* SnZrSe4, two-dimensional structure: DFT-HSE06 E_vac − E_VBM 6.63 eV
* B20 NiSi in P213, (001) surface, 8.9 Å film: PET-OMat-S (machine-learned potential) surface energy σ 0.85 J m-2
* RhTeCl, V(Rh)^{0} defect in a sheet, 36-atom cell: DFT-HSE06 (remark: doubtful) EA 4.99 eV
* Mn2Fe5Ni3 in P2/m, neutral Ni-on-Mn antisite, 40-atom cell: BEEF-vdW near-Fermi-level density of states (DOS, window half-width ≈ 0.4 eV) 1.084 states/eV per atom, spin polarisation near the Fermi level -33.00 %, total magnetic moment per cell 83.05 Bohr magnetons, maximum local spin moment 3.133 Bohr magnetons
* LuCo2Ge2 in I4/mmm: optPBE-vdW near-Fermi-level density of states (DOS, window half-width ≈ 0.4 eV) 0.700 states/eV per atom
* portlandite (CaH2O2), V(H)^{0} defect, 45-atom cell: DFT (LDA) total magnetic moment per cell 1 Bohr magnetons, maximum local spin moment 0.868 Bohr magnetons
* tetragonal ZrScSi in P4/nmm, V(Si)^{0} defect, 24-atom cell, from the pure elements: vdW-DF2 (remark: doubtful: it includes the strain energy of another functional's geometry) defect formation energy 2.75 eV
* tetragonal InZn3Pd4La2 in P-4m2, La(Pd)^{0} defect (site 1 of 3), 30-atom cell: DFT-HSE06 near-Fermi-level density of states (DOS, window half-width ≈ 0.4 eV) 0.535 states/eV per atom
* In3Al2As3Sb2 in Imm2: DFT-r2SCAN orientationally averaged effective hole mass (harmonic average) 0.123 m_e
* CoPd2Ni5 in C2/m: DFT-HSE06 net magnetic moment μ 0.85 Bohr magnetons per atom
* orthorhombic SnCu2Te3 in Imm2: DFT-PBEsol E_form -0.09 eV atom⁻¹; vs lab value: SnCu2Te3 (phase not stated): formation enthalpy = -118.7 kJ/mol (298 K, EMF)
* CuAu-type PtNi, Nb(Ni) defect, 1 in 16: vdW-DF2 (remark: doubtful: it includes the strain energy of another functional's geometry) substitutional energy -1.99 eV